According to PBEsol (partly with r²SCAN force constants) + T-matrix and Boltzmann transport, the Mn(Zn) defect in ZnInGaO₄ in R3m (ordered model, q = +3, spin moment 2 μ_B, without phonon-carrier scattering, n_def = 1×10²⁰ cm⁻³) (remark: the same calculation in r2SCAN missed its lab check on dopants that give free carriers; the defect's scattering is probably a little low; leaves out scattering by the defect's spin or reorientation; the real, disordered material conducts heat much less well) has a mean phonon relaxation rate due to defect scattering at 0.5 THz of 0.085 ns⁻¹, a mean phonon relaxation rate due to defect scattering at 1 THz of 2.1 ns⁻¹, a mean phonon relaxation rate due to defect scattering at 1.5 THz of 20 ns⁻¹, a mean phonon relaxation rate due to defect scattering at 2 THz of 140 ns⁻¹, a mean phonon relaxation rate due to defect scattering at 3 THz of 99 ns⁻¹ and a mean phonon relaxation rate due to defect scattering at 4 THz of 110 ns⁻¹.
According to r²SCAN + T-matrix and Boltzmann transport, B on O's site in wurtzite ZnO in P63mc (charge +3, B relaxed off the site, like an interstitial beside a vacancy, no free-carrier scattering, 1e20 defects/cm³) (remark: this method missed its lab check on dopants that give free carriers; the defect's scattering is probably a little low; the longest shear waves are probably too slow) has a mean phonon relaxation rate due to defect scattering at 0.5 THz of 0.42 ns⁻¹ and a mean phonon relaxation rate due to defect scattering at 1 THz of 5.7 ns⁻¹.
According to PBEsol (partly with r²SCAN force constants) + T-matrix and Boltzmann transport, the Cr(C) defect in 3C-SiC (charge state +2, 2 unpaired electrons, off-site Cr resembling a vacancy-interstitial pair, free-carrier scattering neglected, defect concentration 1 × 10²⁰ cm⁻³) (remark: the same calculation in r2SCAN missed its lab check on dopants that give free carriers; the defect's scattering is probably a little low; leaves out scattering by the defect's spin or reorientation; from a small supercell, whose images affect the defect strongly; the force constants are rough; sensitive to a small gap between the defect's levels) has a mean phonon relaxation rate due to defect scattering at 2 THz of 3.6 ns⁻¹, a mean phonon relaxation rate due to defect scattering at 3 THz of 340 ns⁻¹, a mean phonon relaxation rate due to defect scattering at 4 THz of 72 ns⁻¹, a mean phonon relaxation rate due to defect scattering at 6 THz of 260 ns⁻¹, a mean phonon relaxation rate due to defect scattering at 8 THz of 240 ns⁻¹ and a mean phonon relaxation rate due to defect scattering at 12 THz of 220 ns⁻¹.